Calculations on Mn$_2$Co$_3$Zn$_3$ in Pmmm with DFT (r2SCAN) yield an electron occupation of the 3d subshell per manganese atom of 5.8, an occupied Mn 3d band center relative to the Fermi level of -2.60 eV, an electron occupation of the 3d subshell per cobalt atom of 7.9, an occupied Co 3d band center relative to the Fermi level of -2.34 eV, an electron occupation of the 3d subshell per zinc atom of 9.9 and an occupied Zn 3d band center relative to the Fermi level of -7.53 eV.
With DFT (r2SCAN), we obtain for Ni7Pt4Ge in Cm an electron occupation of the 4p subshell per germanium atom of 3.0 and an occupied Ge 4p band center relative to the Fermi level of -5.24 eV.
Calculations on Li$_5$MnO$_4$ in P-1 with r²SCAN+U yield an electron occupation of the 3d subshell per manganese atom of 5.0, a DOS-weighted average of E − E$_{VBM}$ over occupied Mn 3d states of -2.92 eV, an electron occupation of the 2p subshell per oxygen atom of 5.3 and a DOS-weighted average of E − E$_{VBM}$ over occupied O 2p states of -1.88 eV.
Calculations on LiSr$_6$Ru$_2$O$_{12}$ in C2/m with DFT (r2SCAN) yield an electron occupation of the 4d subshell per ruthenium atom of 5.5, an occupied Ru 4d band center relative to the Fermi level of -4.56 eV, an electron occupation of the 2p subshell per oxygen atom of 5.1 and an occupied O 2p band center relative to the Fermi level of -2.34 eV.
Calculations on YTe$_2$Se in Cmcm with r²SCAN+rVV10 yield an electron occupation of the 4d subshell per yttrium atom of 1.8, an electron occupation of the 5s subshell per tellurium atom of 1.9, an occupied Te 5s band center relative to the Fermi level of -11.54 eV, an electron occupation of the 5p subshell per tellurium atom of 4.1, an occupied Te 5p band center relative to the Fermi level of -3.36 eV and an electron occupation of the 4p subshell per selenium atom of 4.7.
Calculations on La4ON2 in R-3m with r²SCAN+rVV10 yield an electron occupation of the 2p subshell per nitrogen atom of 3.9 and an occupied N 2p band center relative to the Fermi level of -3.07 eV.
Calculations on Ca2Ni4Sn3Ge in P-4m2 with DFT (r2SCAN) yield an electron occupation of the 4s subshell per germanium atom of 1.6, an occupied Ge 4s band center relative to the Fermi level of -8.71 eV, an electron occupation of the 4p subshell per germanium atom of 3.2 and an occupied Ge 4p band center relative to the Fermi level of -3.23 eV.
With DFT (r2SCAN), we obtain for Ba$_8$ZnSn$_2$ in C2/m an electron occupation of the 5p subshell per barium atom of 6.0, an occupied Ba 5p band center relative to the Fermi level of -14.61 eV, an electron occupation of the 3d subshell per zinc atom of 10, an occupied Zn 3d band center relative to the Fermi level of -7.03 eV, an electron occupation of the 5s subshell per tin atom of 1.8 and an occupied Sn 5s band center relative to the Fermi level of -6.75 eV.
Calculations on La7NiRh4 in Cm with DFT (r2SCAN) yield an electron occupation of the 4d subshell per rhodium atom of 8.4 and an occupied Rh 4d band center relative to the Fermi level of -2.50 eV.
With r²SCAN+U, we obtain for ZnCoP$_2$O$_7$ in P-1 an electron occupation of the 3d subshell per zinc atom of 10, a DOS-weighted average of E − E$_{VBM}$ over occupied Zn 3d states of -5.04 eV, an electron occupation of the 3d subshell per cobalt atom of 7.2, a DOS-weighted average of E − E$_{VBM}$ over occupied Co 3d states of -2.33 eV, an electron occupation of the 3p subshell per phosphorus atom of 1.1 and a DOS-weighted average of E − E$_{VBM}$ over occupied P 3p states of -6.25 eV.
Calculations on Sc3GeC in Pm-3m with DFT (r2SCAN) yield an electron occupation of the 3d subshell per scandium atom of 1.8, an occupied Sc 3d band center relative to the Fermi level of -2.59 eV, an electron occupation of the 4s subshell per germanium atom of 1.5, an occupied Ge 4s band center relative to the Fermi level of -8.93 eV, an electron occupation of the 4p subshell per germanium atom of 3.4 and an occupied Ge 4p band center relative to the Fermi level of -2.78 eV.
With DFT (r2SCAN), we obtain for Ca$_2$PtAu in Amm2 an electron occupation of the 5d subshell per platinum atom of 9.5, an occupied Pt 5d band center relative to the Fermi level of -2.60 eV, an electron occupation of the 5d subshell per gold atom of 9.8 and an occupied Au 5d band center relative to the Fermi level of -4.99 eV.
With DFT (r2SCAN), we obtain for Hf$_2$TiPd$_4$As$_4$ in Pm an electron occupation of the 4s subshell per arsenic atom of 1.5, an occupied As 4s band center relative to the Fermi level of -12.10 eV, an electron occupation of the 4p subshell per arsenic atom of 3.7 and an occupied As 4p band center relative to the Fermi level of -4.20 eV.
With r²SCAN+rVV10, we obtain for RhSe$_4$ in P2$_1$/c an electron occupation of the 4d subshell per rhodium atom of 8.0, an occupied Rh 4d band center relative to the Fermi level of -2.91 eV, an electron occupation of the 4p subshell per selenium atom of 4.1 and an occupied Se 4p band center relative to the Fermi level of -3.28 eV.
Calculations on Zn$_2$PCl in I-42d with DFT (r2SCAN) yield an electron occupation of the 3d subshell per zinc atom of 10, a DOS-weighted average of E − E$_{VBM}$ over occupied Zn 3d states of -6.20 eV, an electron occupation of the 3p subshell per phosphorus atom of 4.7, a DOS-weighted average of E − E$_{VBM}$ over occupied P 3p states of -1.60 eV, an electron occupation of the 3p subshell per chlorine atom of 5.7 and a DOS-weighted average of E − E$_{VBM}$ over occupied Cl 3p states of -3.87 eV.
With r²SCAN+rVV10, we obtain for Ca$_3$ScTe$_4$ in Cmmm an electron occupation of the 3d subshell per scandium atom of 1.8, an occupied Sc 3d band center relative to the Fermi level of -2.74 eV, an electron occupation of the 5s subshell per tellurium atom of 1.8, an occupied Te 5s band center relative to the Fermi level of -12.32 eV, an electron occupation of the 5p subshell per tellurium atom of 5.2 and an occupied Te 5p band center relative to the Fermi level of -3.91 eV.